First-principles data

With LDA, we obtain for orthorhombic strontium difluoride(010) surface (film 3.8 angstroms in thickness) (remark: doubtful: it includes the strain energy of another functional's geometry) a surface energy of 0.66 J/m². When SrF2 (fluorite, Fm-3m) is measured, the surface energy is 0.356 J/m² (controlled cleavage). Calculations on the (010) surface of WTiSi2 (P-6m2) (8.9 Å film) with r²SCAN (remark: doubtful: it includes the strain energy of another functional's geometry) yield a surface energy of 2.15 J/m². Calculations on the (100) surface of InGaAlSb3 (Imm2) (6.7 Å film) with GGA-PBE (remark: doubtful: it includes the strain energy of another functional's geometry) yield a surface energy of 0.44 J/m². Calculations on Ni3Sn4(001) surface (C2/m) (film 9.9 angstroms in thickness) with GGA-PBE (remark: doubtful: it includes the strain energy of another functional's geometry) yield a surface energy of 1.01 J/m². Calculations on CdHg2Te3(010) surface (Imm2) (film 6.9 angstroms in thickness) with GGA-PBEsol (remark: doubtful: the reference from which the result counts may be unsound) yield a surface energy of 0.20 J/m². With r²SCAN, we obtain for Nb2S5(010) surface (Pmmn) (film 22.6 angstroms in thickness) (remark: doubtful: it includes the strain energy of another functional's geometry) a surface energy of 0.41 J/m². Calculations on YAlSi(110) surface (Cmcm) (film 11.1 angstroms in thickness) with WC (remark: doubtful: it includes the strain energy of another functional's geometry) yield a surface energy of 1.63 J/m². With GGA-PBEsol, we obtain for Be2YTaSi2(11-20) surface (P-3m1) (film 7.4 angstroms in thickness) a surface energy of 1.80 J/m². With PBE+D3(BJ), we obtain for α-gallium(III) nitride(10-10) surface (film 8.4 angstroms in thickness) (remark: doubtful: it includes the strain energy of another functional's geometry) a surface energy of 1.88 J/m². With MACE-MPA-0 (machine-learned potential), we obtain for NbW(010) surface (Cmme) (film 6.9 angstroms in thickness) a surface energy of 2.65 J/m². With LDA, we obtain for the (110) surface plane of SiO2 (silicon dioxide) (I-4) (film 18.5 angstroms in thickness) a surface energy of 1.84 J/m². Experiment gives SiO2 (amorphous) a mean surface energy of 0.27 J/m² (surface enthalpy). Calculations on the (010) surface of MgV2O6 (C2/m) (3.5 Å film) with SevenNet-0 (machine-learned potential) yield a surface energy of 0.31 J/m². With GGA-PBEsol, we obtain for ordered W0.25Mo0.75N(11-20) surface (P-6m2) (film 5.7 angstroms in thickness) a surface energy of 2.67 J/m². Calculations on IrAgTe4(010) surface (P21/c) (film 6.6 angstroms in thickness) with PET-MAD-S 1.6 (machine-learned potential) yield a surface energy of 0.28 J/m². Calculations on KInS2(110) surface (I-42d) (film 10.1 angstroms in thickness) with GGA-PBE (remark: doubtful: it includes the strain energy of another functional's geometry) yield a surface energy of 0.36 J/m². With GGA-PBE, we obtain for GdScSi2(010) surface (Amm2) (film 8.3 angstroms in thickness) a surface energy of 1.58 J/m².